DFT results

With HSE06 ΔSCF on r²SCAN+rVV10 geometries, we obtain for an N atom (in Cl2H2NZr; bonded to 2 H and Zr; accepting an H bond from O) of the adsorbed product of the step O-ZrCl3* + NH3 → O-ZrCl2(NH2)* + HCl (earlier: ZrCl4 binds at O-H and loses Cl as HCl) on α-cristobalite SiO2(101) with 4.9 single silanols per nm² (coverage 0.61 per nm²) (remark: its lab check passed, but had no case like this; the product may have lower forms) a N 1s BE (vs. E_vac of the adsorbate-free surface, one-point calibration to experiment) of 403.88 eV.